Simulation summary

Compound, Symmetry, Functional, Result
Ru4B5P, P-6m2, r2SCAN meta-GGA, atomic volume 10.0 Å3/atom
K₂Ti₂O₅, C2/m, r²SCAN+rVV10, ΔEf -2.95 eV/atom
SrI₂, Pnma, HSE06 hybrid DFT, calculated Eg 4.77 eV
Na₂GeO₂Te, Cmc2₁, r2SCAN meta-GGA, ΔEf -1.39 eV/atom
Pb2Au4SeS3, P21, r²SCAN+rVV10, atomic volume 24.3 Å3/atom
Li₂Pb₂S₃, C2/c, r²SCAN+rVV10, net magnetic moment μ 0.00 Bohr magnetons per atom
CsBiP₂O₇, Cm, r2SCAN meta-GGA, calculated direct gap Eg^dir 5.02 eV
Ti2N2BrF, P-1, r²SCAN+rVV10, atomic volume 16.6 Å3/atom